First-principles data

rSCAN run on Sc2SbBi (R-3m) (remark: doubtful: it includes the strain energy of another functional's geometry) finished: formation energy = -0.97 eV/atom
GLLB-SC run on Zr5SnN8 (F-43m) finished: mean electron effective mass = 0.54 m_e
GGA-PBEsol run on BeHg3TeS3 (Amm2) finished: volume = 24.4 Å³/atom
GGA-PBEsol run on SrCd2Pt (Cmcm) finished: formation energy = -0.53 eV/atom
r²SCAN run on Pt3Cu4 (R3m), (10-10) plane strained biaxially by -1.5% finished: density of states within about 0.2 eV of the Fermi level = 0.467 states/eV per atom, energy relative to the unstrained cell = 6.967 meV/atom, mean in-plane stress, positive in tension = -5.490 GPa
GGA-PBEsol run on Nb6MoPd (Fmmm) finished: volume = 16.9 Å³/atom
GGA-PBEsol run on L21 TiPd2Al finished: volume = 14.7 Å³/atom
r²SCAN run on AgC2N3 (Pnma), pressurized to 6 GPa finished: longest distance from C to its first shell of neighbours = 1.285 Å, change in volume = -17.79 %